At the r2SCAN level, Si substituting for Al at the Σ7 (321)[-111] symmetric tilt grain boundary in CsCl-type NiAl (substituting for Al 2.8 Å from the boundary plane, one solute atom per 0.92 nm²) (remark: not checked against measurements) shows an energy of the segregated solute minus that of the solute on a substitutional site in bulk NiAl of -0.12 eV.